crystal; space group; functional; ħω_p (intraband, unscreened) [eV]; minimum Drude plasma frequency over polarization directions [eV]; lowest plasmon energy [eV]; Q_LSP (−ε′/ε″) at 633 nm; percentage of solar radiation absorbed by an opaque slab [%]; luminous transmittance of a 10 nm thick film [%]
Zr2RuAu; P4/mmm, no. 123; DFT (r2SCAN); 4.98; 4.42; 11.82; 0.15; 41; 30